Simulation summary

Compound; System; Functional; Remark; Result
gaseous Ni(SiH3)(acac); acac: acetylacetonate; PBE0-D3(BJ)//ωB97X-D3(BJ); the singlet is spin-contaminated, so the true gap may be twice this; E(singlet) − E(triplet) 38.5 kJ/mol
gaseous Mo(HCOO)(OH)F2; -; r2SCAN-D4//ωB97X-D3(BJ); the singlet is spin-contaminated, so the true gap may be twice this; E(singlet) − E(triplet) 45.0 kJ/mol
gaseous CuH(CH3)Cl; -; PBE0-D3(BJ)//ωB97X-D3(BJ); "the singlet is spin-contaminated, so the true gap may be twice this; a species has a lower, rearranged form"; E(singlet) − E(triplet) 14.4 kJ/mol
gaseous Mo(CH3)Cl3; -; ωB97M-V//ωB97X-D3(BJ); the singlet is spin-contaminated, so the true gap may be twice this; E(singlet) − E(triplet) 37.3 kJ/mol
gaseous PtClF5; -; PBE0-D3(BJ)//ωB97X-D3(BJ); "the singlet is spin-contaminated, so the true gap may be twice this; strong spin-orbit coupling is left out"; E(singlet) − E(triplet) 11.7 kJ/mol
gaseous Mo(SiH2Cl)Cl3; -; PW6B95-D3(BJ)//ωB97X-D3(BJ); the singlet is spin-contaminated, so the true gap may be twice this; E(singlet) − E(triplet) 32.8 kJ/mol
gaseous Mo(SiH3)I3; -; r2SCAN-D4//ωB97X-D3(BJ); the singlet is spin-contaminated, so the true gap may be twice this; E(singlet) − E(triplet) 37.0 kJ/mol
gaseous Mo(NH2O)(OH)I2; -; r2SCAN-D4//ωB97X-D3(BJ); the singlet is spin-contaminated, so the true gap may be twice this; E(singlet) − E(triplet) 40.9 kJ/mol
gaseous Rh(EtCp); -; PW6B95-D3(BJ)//ωB97X-D3(BJ); the singlet is spin-contaminated, so the true gap may be twice this; E(singlet) − E(triplet) 24.5 kJ/mol
gaseous MoBr3I; -; PW6B95-D3(BJ)//ωB97X-D3(BJ); the singlet is spin-contaminated, so the true gap may be twice this; E(singlet) − E(triplet) 31.3 kJ/mol
gaseous Mo(HCOO)(OH)I2; -; r2SCAN-D4//ωB97X-D3(BJ); the singlet is spin-contaminated, so the true gap may be twice this; E(singlet) − E(triplet) 40.6 kJ/mol
gaseous CoCp(CO)(NMe3); -; r2SCAN-D4//PBE0-D3(BJ); a ground state's spin is unsure; ES − ET -10.8 kJ/mol
gaseous IrO(acac); acac: acetylacetonate; r2SCAN-D4//ωB97X-D3(BJ); "the singlet is spin-contaminated, so the true gap may be twice this; strong spin-orbit coupling is left out"; E(singlet) − E(triplet) 5.3 kJ/mol
gaseous Mo(C2H5)Cl3; -; PW6B95-D3(BJ)//ωB97X-D3(BJ); the singlet is spin-contaminated, so the true gap may be twice this; E(singlet) − E(triplet) 37.8 kJ/mol